Simulation summary

Task: estimate the r2SCAN result for Al2Ca3Si2 in Immm, #71 (relaxed using the r2SCAN functional, a the shortest axis and c the longest).
Answer: specific Sharvin conductance, (111) plane 0.254 ×10¹⁵ S/m²

Q: What does LAK give for C15 Au2Bi (r2SCAN-optimized geometry)?
A: The specific Sharvin conductance, (001) plane is 0.337 ×10¹⁵ S/m², the specific Sharvin conductance, (110) plane is 0.351 ×10¹⁵ S/m² and the specific Sharvin conductance, (111) plane is 0.348 ×10¹⁵ S/m².

Task: estimate the r2SCAN result for Nb4NiSi in P4/mcc, #124 (r2SCAN-optimized geometry).
Answer: specific Sharvin conductance, (001) plane 0.610 ×10¹⁵ S/m², specific Sharvin conductance, (100) plane 0.373 ×10¹⁵ S/m², specific Sharvin conductance, (110) plane 0.381 ×10¹⁵ S/m², specific Sharvin conductance, (101) plane 0.537 ×10¹⁵ S/m² and specific Sharvin conductance, (111) plane 0.501 ×10¹⁵ S/m²

Task: estimate the r2SCAN result for LaMg2Ni in Cmcm, #63 (r2SCAN-relaxed structure, a < c < b).
Answer: specific Sharvin conductance, (111) plane 0.449 ×10¹⁵ S/m²

Q: What does LAK give for AuCuSn in I4/mmm, #139 (r2SCAN-optimized geometry)?
A: The specific Sharvin conductance, (001) plane is 0.502 ×10¹⁵ S/m², the specific Sharvin conductance, (100) plane is 0.750 ×10¹⁵ S/m², the specific Sharvin conductance, (110) plane is 0.718 ×10¹⁵ S/m², the specific Sharvin conductance, (101) plane is 0.749 ×10¹⁵ S/m² and the specific Sharvin conductance, (111) plane is 0.719 ×10¹⁵ S/m².

Task: estimate the r2SCAN+SOC result for LuIr2 in Fd-3m (r2SCAN structure).
Answer: specific Sharvin conductance, (001) plane 0.304 ×10¹⁵ S/m², specific Sharvin conductance, (110) plane 0.296 ×10¹⁵ S/m² and specific Sharvin conductance, (111) plane 0.297 ×10¹⁵ S/m²

Q: What does r2SCAN give for Ni2Zn3Si in Fd-3m (r2SCAN structure)?
A: The specific Sharvin conductance, (001) plane is 0.577 ×10¹⁵ S/m², the specific Sharvin conductance, (110) plane is 0.584 ×10¹⁵ S/m² and the specific Sharvin conductance, (111) plane is 0.578 ×10¹⁵ S/m².

Q: What does HSE06 give for Al2B2Ru3 in Cmmm, #65 (r2SCAN-relaxed structure, c < a < b)?
A: The specific Sharvin conductance, (001) plane is 0.560 ×10¹⁵ S/m², the specific Sharvin conductance, (100) plane is 0.494 ×10¹⁵ S/m², the specific Sharvin conductance, (010) plane is 0.303 ×10¹⁵ S/m², the specific Sharvin conductance, (110) plane is 0.488 ×10¹⁵ S/m², the specific Sharvin conductance, (101) plane is 0.531 ×10¹⁵ S/m² and the specific Sharvin conductance, (011) plane is 0.558 ×10¹⁵ S/m².

Q: What does PBEsol give for Li2Ga in Cmcm (r2SCAN structure, axes c < a < b)?
A: The specific Sharvin conductance, (111) plane is 0.508 ×10¹⁵ S/m².

Task: estimate the LAK result for LuPtAs in P63/mmc (r2SCAN structure).
Answer: specific Sharvin conductance, (0001) plane 0.342 ×10¹⁵ S/m², specific Sharvin conductance, (10-10) plane 0.184 ×10¹⁵ S/m², specific Sharvin conductance, (11-20) plane 0.179 ×10¹⁵ S/m² and specific Sharvin conductance, (10-11) plane 0.208 ×10¹⁵ S/m²

Q: What does HSE06 give for nickeline (NiAs) in P63/mmc (r2SCAN structure) (remark: the lattice has imaginary phonons at 295 K in one or more functionals)?
A: The specific Sharvin conductance, (0001) plane is 0.921 ×10¹⁵ S/m², the specific Sharvin conductance, (10-10) plane is 0.799 ×10¹⁵ S/m², the specific Sharvin conductance, (11-20) plane is 0.832 ×10¹⁵ S/m² and the specific Sharvin conductance, (10-11) plane is 0.820 ×10¹⁵ S/m².

Q: What does HSE06 give for CaGaN in P4/nmm, #129 (r2SCAN-optimized geometry)?
A: The specific Sharvin conductance, (001) plane is 0.114 ×10¹⁵ S/m², the specific Sharvin conductance, (100) plane is 0.356 ×10¹⁵ S/m², the specific Sharvin conductance, (110) plane is 0.367 ×10¹⁵ S/m², the specific Sharvin conductance, (101) plane is 0.324 ×10¹⁵ S/m² and the specific Sharvin conductance, (111) plane is 0.350 ×10¹⁵ S/m².

Task: estimate the r2SCAN result for LiRhSn4 in I4/mcm, #140 (r2SCAN-optimized geometry).
Answer: specific Sharvin conductance, (001) plane 0.314 ×10¹⁵ S/m², specific Sharvin conductance, (100) plane 0.147 ×10¹⁵ S/m², specific Sharvin conductance, (110) plane 0.146 ×10¹⁵ S/m², specific Sharvin conductance, (101) plane 0.223 ×10¹⁵ S/m² and specific Sharvin conductance, (111) plane 0.200 ×10¹⁵ S/m²

Q: What does r2SCAN give for Ge2Zr in Cmcm, #63 (r2SCAN-relaxed structure, c < a < b)?
A: The specific Sharvin conductance, (111) plane is 0.336 ×10¹⁵ S/m².

Task: estimate the PBEsol result for BGe3Ta5 in P6_3/mcm, #193 (r2SCAN-optimized geometry).
Answer: specific Sharvin conductance, (0001) plane 0.560 ×10¹⁵ S/m², specific Sharvin conductance, (10-10) plane 0.415 ×10¹⁵ S/m², specific Sharvin conductance, (11-20) plane 0.419 ×10¹⁵ S/m² and specific Sharvin conductance, (10-11) plane 0.501 ×10¹⁵ S/m²

Task: estimate the r2SCAN+SOC result for B19 MoRh (remark: not checked against measurements; the lattice has imaginary phonons at 295 K in one or more functionals).
Answer: specific Sharvin conductance, (001) plane 0.958 ×10¹⁵ S/m², specific Sharvin conductance, (100) plane 1.03 ×10¹⁵ S/m², specific Sharvin conductance, (010) plane 1.27 ×10¹⁵ S/m², specific Sharvin conductance, (110) plane 1.28 ×10¹⁵ S/m², specific Sharvin conductance, (101) plane 1.07 ×10¹⁵ S/m² and specific Sharvin conductance, (011) plane 1.23 ×10¹⁵ S/m²

Task: estimate the LAK result for NbNiSi in Pnma, #62 (r²SCAN geometry, b < a < c setting).
Answer: specific Sharvin conductance, (111) plane 0.386 ×10¹⁵ S/m²

Task: estimate the PBEsol result for Cu4Si4Y3 in Immm, #71 (relaxed using the r2SCAN functional, a the shortest axis and c the longest).
Answer: specific Sharvin conductance, (111) plane 0.302 ×10¹⁵ S/m²

Q: What does LAK give for InPd2 in Pnma, #62 (r²SCAN geometry, b < a < c setting)?
A: The specific Sharvin conductance, (111) plane is 0.605 ×10¹⁵ S/m².

Q: What does r2SCAN give for AsNiTi in Pnma, #62 (r²SCAN geometry, b < a < c setting)?
A: The specific Sharvin conductance, (001) plane is 0.336 ×10¹⁵ S/m², the specific Sharvin conductance, (100) plane is 0.425 ×10¹⁵ S/m², the specific Sharvin conductance, (010) plane is 0.302 ×10¹⁵ S/m², the specific Sharvin conductance, (110) plane is 0.332 ×10¹⁵ S/m², the specific Sharvin conductance, (101) plane is 0.400 ×10¹⁵ S/m² and the specific Sharvin conductance, (011) plane is 0.304 ×10¹⁵ S/m².

Task: estimate the HSE06 result for LuNi in Pnma, #62 (structure optimized with r2SCAN, axes chosen so that a > c > b).
Answer: specific Sharvin conductance, (001) plane 0.394 ×10¹⁵ S/m², specific Sharvin conductance, (100) plane 0.566 ×10¹⁵ S/m², specific Sharvin conductance, (010) plane 0.649 ×10¹⁵ S/m², specific Sharvin conductance, (110) plane 0.669 ×10¹⁵ S/m², specific Sharvin conductance, (101) plane 0.468 ×10¹⁵ S/m² and specific Sharvin conductance, (011) plane 0.567 ×10¹⁵ S/m²

Task: estimate the HSE06 result for PtTaTe5 in Cmcm, #63 (relaxed using the r2SCAN functional, a the shortest axis and c the longest) (remark: without dispersion, so weakly bound layers or chains may lie too far apart).
Answer: specific Sharvin conductance, (111) plane 0.246 ×10¹⁵ S/m²

Q: What does HSE06 give for Ga3Ta5 in I4/mcm, #140 (r2SCAN-optimized geometry)?
A: The specific Sharvin conductance, (001) plane is 0.451 ×10¹⁵ S/m², the specific Sharvin conductance, (100) plane is 0.252 ×10¹⁵ S/m², the specific Sharvin conductance, (110) plane is 0.243 ×10¹⁵ S/m², the specific Sharvin conductance, (101) plane is 0.431 ×10¹⁵ S/m² and the specific Sharvin conductance, (111) plane is 0.410 ×10¹⁵ S/m².

Task: estimate the HSE06 result for Cu4InMg in F-43m, #216 (r2SCAN-optimized geometry).
Answer: specific Sharvin conductance, (001) plane 0.922 ×10¹⁵ S/m², specific Sharvin conductance, (110) plane 0.963 ×10¹⁵ S/m² and specific Sharvin conductance, (111) plane 0.930 ×10¹⁵ S/m²